Calculated properties

Compound  Symmetry  Case  Theory  Remark  Result
MgCd3SeTe3  P3m1  neutral F interstitial defect (F_i), 32-atom cell, from the pure elements  LDA  doubtful: it includes the strain energy of another functional's geometry  energy of formation -3.1 eV
ordered Zr0.5Ti0.5N  I41/amd  -  rVV10  -  electronic DOS in a window of about ±0.4 eV centered on the Fermi energy 0.443 states/eV per atom
YAgSnTe3  P21/m  -  r2SCAN+SOC  doubtful: it includes the strain energy of another functional's geometry  formation enthalpy -0.8 eV/atom
Ta2Pd4Au3  C2/m  (100) surface plane, 8.4 Å film  LDA  doubtful: it includes the strain energy of another functional's geometry  surface energy 2.7 J/m²
ScGe  I41/amd  -  AM05  doubtful: it includes the strain energy of another functional's geometry  formation enthalpy -0.9 eV/atom
ordered PbS0.2Se0.8  I4/m  (001) surface plane, 12.1 Å film  r²SCAN  -  average nearest-neighbor distance ⟨dNN⟩ 2.811 Å; extent of the slab's atomic coordinates along the surface normal 9.151 Å; shortest interatomic distance 2.702 Å
Ti5Nb2C6N  P1  neutral N-on-C antisite (N_C) (site 4 of 6), 28-atom cell, from the pure elements  HSE  doubtful: it includes the strain energy of another functional's geometry  energy of formation -1.4 eV
Rh8Al  I4/mmm  -  vdW-DF2  -  electronic DOS in a window of about ±0.2 eV centered on the Fermi energy 1.506 states/eV per atom